compound; case; method; remark; result
a-SiO2 with OH coverage of 4.1 nm⁻²; "surface O atom (bonded to H and Si, and to Hf of the adsorbate; 0.3 Å below the adsorbate-free surface's top heavy atom) beside the adsorbed product of the step (O)2HfCl2* + H2O → (O)2HfCl(OH)* + HCl (earlier: HfCl4 binds at O-H and loses Cl as HCl, then the grafted group loses Cl as HCl to another O-H), adsorbate coverage of 0.69 per nm²"; PBEsol ΔSCF on r2SCAN+rVV10 geometries; "its lab check passed, but had no case like this; one small patch, and a learned potential made the glass; the surface is metastable, as it has a lower form; the product may have lower forms"; "EB(O 1s) (adsorbate-free surface E_vac = 0, calibrated to one experimental line) 539.72 eV; oxygen 1s core-electron binding energy shift (ΔCEBE) from the same level in the substrate 1.56 eV"
bare, unpassivated (-111) surface of the monoclinic polymorph of HfO2; O atom (bonded to C, and to Hf of the surface) of intact adsorbed HCOOH, adsorbate coverage of 0.76 per nm²; HSE06 ΔSCF on r2SCAN+rVV10 geometries; "its lab check passed, but had no case like this; at best metastable, as a reacted form is lower"; "EB(O 1s) (adsorbate-free surface E_vac = 0, calibrated to one experimental line) 536.32 eV; oxygen 1s core-electron binding energy shift (ΔCEBE) from the same level in the substrate 0.83 eV"
a-Al2O3 with OH coverage of 7.2 nm⁻²; O atom (bonded to H and C, and to Al of the surface) of intact adsorbed BuOH, adsorbate coverage of 0.90 per nm²; PBEsol ΔSCF on r2SCAN+rVV10 geometries; "one small patch, and a learned potential made the glass; the surface is metastable, as it has a lower form"; "EB(O 1s) (adsorbate-free surface E_vac = 0, calibrated to one experimental line) 539.45 eV; oxygen 1s core-electron binding energy shift (ΔCEBE) from the same level in the substrate 3.41 eV"
bare, unpassivated amorphous InGaZnO4; "surface O atom (bonded to Ga, and to C of the adsorbate; level with the adsorbate-free surface's top heavy atom) beside intact adsorbed hexafluoroacetylacetone (enol), adsorbate coverage of 0.86 per nm²"; r2SCAN ΔSCF on r2SCAN+rVV10 geometries; "its lab check passed, but had no case like this; one small patch, and a learned potential made the glass; at best metastable, as a reacted form is lower; a bond of the surface opens"; "EB(O 1s) (adsorbate-free surface E_vac = 0, calibrated to one experimental line) 537.73 eV; oxygen 1s core-electron binding energy shift (ΔCEBE) from the same level in the substrate 1.69 eV; O 1s core-level shift excluding final-state screening, relative to the same line of the substrate 0.71 eV; final-state contribution to the O 1s core-level shift relative to the substrate peak 0.98 eV"